compound & symmetry & method & result \\
\hline
Rb2SeBr4 & I4/mmm, #139 & r²SCAN+rVV10 & hole mass (in the ab plane) 5.2 m_e \\
Fe3B2 & P4/mbm, #127 & r²SCAN & calculated band gap 0.00 eV \\
Fe2PoBr8 & C2/m, #12 & r²SCAN+U+rVV10 & sizes of spin moments (with spin-orbit coupling, Fe) 3.49 μB \\
Pt3B & P6_322, #182 & r²SCAN & permittivity at 633 nm (ε1) -5.3; permittivity at 633 nm (ε2) 18 \\